{"compound": "monoclinic ZrO2(-111) hydroxylated to 4.5 bridged OH groups/nm²", "system": "surface Zr atom (bonded to H and 6 O; 1.3 Å below the adsorbate-free surface's top heavy atom) beside the adsorbed product of the step O-Zr(C5H5)(NMe2)2* → O-ZrH(C5H5)(NMe2)* + MeN=CH2 (earlier: ZrCp(NMe2)3 binds at O-H and loses NMe2 as HNMe2), areal coverage of 0.75 per square nanometer", "method": "r2SCAN ΔSCF on r2SCAN+rVV10 geometries", "remark": "its lab check passed, but had no case like this; its calibration, in a metal, may not carry over; the product may have lower forms; less sure for a transition metal in a compound", "core-level Zr 3d5/2 binding energy (from the vacuum level of the adsorbate-free surface, calibrated to one measured line) [eV]": 186.14}